Computed values

CuAu-ordered In0.5Ga0.5Sb; PET-OMAD-S+D3(BJ) (machine-learned potential); lowest zone-centre optic mode frequency (negative when imaginary) 39.93 cm^-1
Mg3NiC4 [Immm]; PET-OMat-S (machine-learned potential); lowest zone-centre optic mode frequency (negative when imaginary) 151.3 cm^-1
NiAg [R-3m], uniaxial strain ∥ [0001]: +0.5%; EAM (force field); lowest zone-centre optic mode frequency (negative when imaginary) 92.09 cm^-1
rutile SnO2, (001) biaxial strain, ε = +0.8%; rigid-ion Morse (force field); lowest zone-centre optic mode frequency (negative when imaginary) 170.2 cm^-1
ordered Si0.125Ge0.875 [P-43m]; DFT (PBEsol); lowest zone-centre optic mode frequency (negative when imaginary) 70.20 cm^-1
Cu2PbTiO4 [I-4m2]; MACE-MPA-0 (machine-learned potential); lowest zone-centre optic mode frequency (negative when imaginary) -168.3 cm^-1
Mg2SnSiN4 [I-4]; DFT (PBE); lowest zone-centre optic mode frequency (negative when imaginary) 224.2 cm^-1; one-third of the trace of the high-frequency dielectric tensor 5.295; long-wavelength refractive index n_∞ averaged over polarisation directions 2.301; birefringence Δn (n_e − n_o) 0.093
ordered Sn0.5Si0.5O2 [Cmmm], +1.6% strain along the [100] axis, no transverse cell relaxation; DFT (PBEsol); lowest zone-centre optic mode frequency (negative when imaginary) 149.1 cm^-1; one-third of the trace of the high-frequency dielectric tensor 4.148
Al2PAs [P3m1], +1.5% biaxial strain in the (0001) plane; r2SCAN meta-GGA; lowest zone-centre optic mode frequency (negative when imaginary) 53.35 cm^-1; one-third of the trace of the high-frequency dielectric tensor 7.825; long-wavelength refractive index n_∞ averaged over polarisation directions 2.797; birefringence Δn (n_e − n_o) -0.028
gamma-GaSe [R3m], +3% biaxial strain in the (0001) plane; vdW-DF-cx; lowest zone-centre optic mode frequency (negative when imaginary) 56.82 cm^-1
orthorhombic perovskite BaTiO3; DFT (PBE); lowest zone-centre optic mode frequency (negative when imaginary) -50.59 cm^-1; one-third of the trace of the high-frequency dielectric tensor 5.561; long-wavelength refractive index n_∞ averaged over polarisation directions 2.358 [experiment: refractive index = 2.395 (orthorhombic, at 589 nm, least principal value); BaTiO3 (P4mm): electronic permittivity = 5.76 (square of refractive index)]
trigonal Te, -4.5% strain along the [1-100] axis, no transverse cell relaxation; PET-OMat-S+D3(BJ) (machine-learned potential); lowest zone-centre optic mode frequency (negative when imaginary) 78.09 cm^-1
hexagonal WN [P-6m2], uniaxial strain ∥ [1-100]: +1.6%; DFT (PBE); lowest zone-centre optic mode frequency (negative when imaginary) 441.4 cm^-1
1T-SnSe2 [P-3m1]; PBE+D3; lowest zone-centre optic mode frequency (negative when imaginary) 119.8 cm^-1
CoNiSi4 [P4/mmm], under biaxial strain of -4.5% in the (001) plane, other dimensions fixed; SevenNet-0 (machine-learned potential); lowest zone-centre optic mode frequency (negative when imaginary) 88.33 cm^-1
ordered In0.75Ga0.25Se [P3m1]; PET-OMAD-S+D3(BJ) (machine-learned potential); lowest zone-centre optic mode frequency (negative when imaginary) 13.57 cm^-1
AlCl3 [C2/m], +1% strain along the [010] axis, no transverse cell relaxation; PBE+D3(BJ); lowest zone-centre optic mode frequency (negative when imaginary) 112.6 cm^-1; one-third of the trace of the high-frequency dielectric tensor 3.091; long-wavelength refractive index n_∞ averaged over polarisation directions 1.758 [experiment: unstrained AlCl3 (C2/m): refractive index = 1.56 (at 589 nm)]
Ge3S2Se [P-3m1]; PET-MAD-S 1.6 (machine-learned potential); lowest zone-centre optic mode frequency (negative when imaginary) -133.3 cm^-1
Na2LiSbO4 [P-6m2], (0001) biaxial strain, ε = +0.5%; DFT (PBEsol); lowest zone-centre optic mode frequency (negative when imaginary) 101.3 cm^-1
Na2MoO4 [Cmcm], lattice fixed to that of Na2CrO4; r2SCAN meta-GGA; lowest zone-centre optic mode frequency (negative when imaginary) -49.47 cm^-1
Cr3Hf2ZrN6 [Amm2]; PET-OMat-S (machine-learned potential); lowest zone-centre optic mode frequency (negative when imaginary) 101.0 cm^-1
CdCl2-type CoCl2 [R-3m]; rev-vdW-DF2; lowest zone-centre optic mode frequency (negative when imaginary) 158.6 cm^-1
CdZn4SSe4 [Imm2]; r²SCAN+D3(BJ); lowest zone-centre optic mode frequency (negative when imaginary) 42.81 cm^-1; one-third of the trace of the high-frequency dielectric tensor 6.232; long-wavelength refractive index n_∞ averaged over polarisation directions 2.496
Sb2Te2ClI [P3m1]; PET-OMAD-S+D3(BJ) (machine-learned potential); lowest zone-centre optic mode frequency (negative when imaginary) 26.66 cm^-1
GaBPAs [R3m]; DFT (PBEsol); lowest zone-centre optic mode frequency (negative when imaginary) 106.4 cm^-1
AlBN2 [Pmma], at 1.5 GPa; rev-vdW-DF2; lowest zone-centre optic mode frequency (negative when imaginary) -81.12 cm^-1
ordered Sc0.5Ga0.5N [P3m1], lattice fixed to that of InGaN2; r2SCAN meta-GGA; lowest zone-centre optic mode frequency (negative when imaginary) 137.9 cm^-1
TaWN2 [Pmm2], under biaxial strain of +3% in the (010) plane, other dimensions fixed; DFT (PBE); lowest zone-centre optic mode frequency (negative when imaginary) 99.53 cm^-1
CuBiF4 [Cmmm]; SevenNet-l3i5 (machine-learned potential) (remark: doubtful: it relaxed to a cell whose proportions differ from the given one's by over 8%); lowest zone-centre optic mode frequency (negative when imaginary) -65.31 cm^-1
ordered Sn0.5Ge0.5 [P63mc], uniaxial strain ∥ [11-20]: +0.8%; DFT-LDA; lowest zone-centre optic mode frequency (negative when imaginary) 39.54 cm^-1
LiInTe2 [R-3m]; DFT (PBEsol); lowest zone-centre optic mode frequency (negative when imaginary) 45.86 cm^-1
CdSc2Te4 [I-4]; SevenNet-l3i5 (machine-learned potential); lowest zone-centre optic mode frequency (negative when imaginary) 38.99 cm^-1